Computed values

As measured, InSe (rhombohedral, R3m) has a formation enthalpy of -118 kJ/mol (298 K). When InSe (Pnnm) is calculated with r²SCAN+rVV10, the energy of formation is -0.64 eV per atom. We ran HSE06 on Rb4KTlCd2Ga2Se8 (Pc) and found that its energy of formation is -1.03 eV per atom. We ran r²SCAN+U on B$_3$BeCrO$_7$ (R3m, No. 160) and found that its energy of formation is -2.58 eV per atom. As measured, CrF2 (P21/c) has a formation enthalpy of -778 kJ/mol (298 K). When CrF2 (P42/mnm) is calculated with r²SCAN+U, the energy of formation is -2.65 eV per atom.